Within DFT (r2SCAN), a freestanding nanowire (growth direction [100], diameter 0.42 nm) of Nb3Al (triniobium aluminide) (Pm-3n, #223) (4 atoms per unit cell, composition AlNb3, competing magnetic state with local moments up to 0.18 μ_B summing to 0.05 μ_B) is found to have an E − E(nonmagnetic) per 4-atom cell of -0.001 eV.